Computed values

Calculations on a thin film exposing the (11-20) face of Pt-Ag compound PtAg3 (around 8 Å thick, {110} surface in the parent cubic setting) with MS1 (remark: doubtful) yield a D(E) averaged from about 0.2 eV below to about 0.2 eV above EF of 0.390 states/eV per atom.

With GGA-PBEsol, we obtain for the (001) surface of Na1 Po1 Se2 (I4_1/amd, No. 141) (slab thickness = 11.9 Å) a D(E) averaged from about 0.2 eV below to about 0.2 eV above EF of 0.268 states/eV per atom.

Calculations on the (010) surface of Ag-Zn-Ga compound Ag6ZnGa5 (C2/m, No. 12) (slab thickness = 13.1 Å) with r²SCAN+SOC yield a D(E) averaged from about 0.2 eV below to about 0.2 eV above EF of 0.319 states/eV per atom.

Calculations on the (11-20) surface of Co-Cu compound CoCu2 (P-6m2, No. 187) (slab thickness = 3.7 Å) with HSE yield a D(E) averaged from about 0.2 eV below to about 0.2 eV above EF of 0.210 states/eV per atom and a max. atomic spin moment ms of 2.235 Bohr magnetons.

Calculations on the (10-10) surface of Ti-Pd-In compound Ti3Pd4In2 (P-3m1, No. 164) (slab thickness = 3.8 Å) with r²SCAN yield a D(E) averaged from about 0.2 eV below to about 0.2 eV above EF of 0.654 states/eV per atom, a spin polarization ratio near the Fermi energy of 9.53 % and a max. atomic spin moment ms of 1.047 Bohr magnetons.

With WC, we obtain for the (100) surface of LaAgSb2 (P4/nmm) (8.8 Å film) (remark: doubtful) a D(E) averaged from about 0.2 eV below to about 0.2 eV above EF of 0.291 states/eV per atom.

With r²SCAN+SOC, we obtain for the (100) surface of W-Mo-Al compound WMo2Al8 (C2/m, No. 12) (slab thickness = 13.5 Å) a D(E) averaged from about 0.2 eV below to about 0.2 eV above EF of 0.425 states/eV per atom.

With vdW-DF2, we obtain for a thin film exposing the (11-20) face of Sr-Cu compound SrCu3 (thickness ~10 Å, Au replacing the outermost Cu atoms) (remark: doubtful) a D(E) averaged from about 0.2 eV below to about 0.2 eV above EF of 0.398 states/eV per atom.

With r²SCAN, we obtain for a thin film exposing the (110) face of Sr-Ca compound Sr4Ca3 (≈10-Å-thick layer, film plane {110} in the underlying cubic frame, outermost Ca exchanged for Sc) a D(E) averaged from about 0.2 eV below to about 0.2 eV above EF of 2.024 states/eV per atom.

With GGA-PBEsol, we obtain for Ta2VSi2 (tantalum vanadium silicide) (P4/mbm, No. 127) a D(E) averaged from about 0.2 eV below to about 0.2 eV above EF of 0.723 states/eV per atom.

Calculations on a thin film exposing the (100) face of Pd-Ni compound PdNi4 (≈7-Å-thick layer, film plane {211} in the underlying cubic frame, outermost Ni exchanged for Fe) with PBEsol+SOC yield a D(E) averaged from about 0.2 eV below to about 0.2 eV above EF of 1.305 states/eV per atom, a max. atomic spin moment ms of 2.950 Bohr magnetons and a largest magnitude of the atomic orbital moment μL of 0.060 Bohr magnetons.

Calculations on the (010) surface of Co6Al5Ge (cobalt aluminum germanide) (Cmmm, No. 65) (slab thickness = 12.0 Å) with BEEF-vdW yield a D(E) averaged from about 0.2 eV below to about 0.2 eV above EF of 0.530 states/eV per atom and a max. atomic spin moment ms of 0.001 Bohr magnetons.

With optB88-vdW, we obtain for the (100) surface of Rh-Cu compound Rh3Cu (I4/mmm, No. 139) (slab thickness = 9.3 Å) a D(E) averaged from about 0.2 eV below to about 0.2 eV above EF of 1.762 states/eV per atom.

With HSE, we obtain for the (101) surface of Ti5Rh4Pt (P4/mmm) (8.6 Å film) a D(E) averaged from about 0.2 eV below to about 0.2 eV above EF of 0.528 states/eV per atom.

Calculations on a thin film exposing the (010) face of Sr-Ag-In compound SrAg2In5 (~12 Å thick, indexed on the ordered crystal's axes) with r²SCAN yield a D(E) averaged from about 0.2 eV below to about 0.2 eV above EF of 0.365 states/eV per atom.

Calculations on a (110) film of BaVS3 (about 11 Å thick, with Te for the outermost S) with SOGGA yield a D(E) averaged from about 0.2 eV below to about 0.2 eV above EF of 0.601 states/eV per atom, a spin polarization ratio near the Fermi energy of 72.21 % and a max. atomic spin moment ms of 0.552 Bohr magnetons.